DFT results

1. splitting of W(CH2)(CH3)* into co-products W(CH3)* and CH2* on the (110) face of tungsten: rev-vdW-DF2 W-C bond length in the transition state (breaking bond) 2.98 Å, TS imaginary mode frequency with a frozen slab (absolute value) 155 cm⁻¹, transition-state net Bader charge of the adsorbate -0.81 e, ZPVE correction to the forward barrier height -0.02 eV